First-principles data

[evGW0@r²SCAN] Th2S3-type Ti2O3 (space group Pnma), Hf substituting for Ti (site 2 of 2), 12.5% Hf: calculated widest gap near the Fermi level = 1.778 eV [measured: undoped Ti2O3 (R-3c): band gap = 0.1 eV]
[LDA] MgCdSTe (space group #25): calculated widest gap near the Fermi level = 0.921 eV, calculated gap between filled and empty levels = 0.921 eV
[PBEsol] BaMgAu (space group #129), (101) facet, d_slab = 15.9 Å: work function = 3.37 eV
[PBEsol] Ta4VNi (space group #38): volume = 15.7 Å³/atom
[PET-OMAD-S (machine-learned potential)] Pd3Sn (space group #139), neutral missing Sn atom (v_Sn), Pd-rich environment, 32 atoms per supercell: formation energy = 1.21 eV
[HISS+SOC] Cd3S2Te (space group #156), (11-20) facet, d_slab = 10.7 Å: electron affinity = 3.88 eV
[LDA] Y3GeTe2 (space group #164) (remark: doubtful: it includes the strain energy of another functional's geometry): formation energy = -1.33 eV/atom
[LDA] FeNiB (space group #62), C substitutional on B (C_B), on 1 of 8 sublattice sites (remark: doubtful: it includes the strain energy of another functional's geometry): substitution energy = 1.61 eV